DFT results

Cu2CrO5 (space group C2/c) / DFT-r2SCAN / ρ 4.72 g/cm^3 / cohesion energy 4.42 eV per atom
LiTlO2 (space group I41/amd) / DFT-PBE / net magnetic moment μ 0.00 μB per atom
InVF3 (space group R-3), start: HSE06 / DFT (HSE06) / HSE06 starting-point band gap for G0W0 1.90 eV
BiGaO3 (space group P4mm) / DFT-HSE06 / calculated Eg^dir 3.79 eV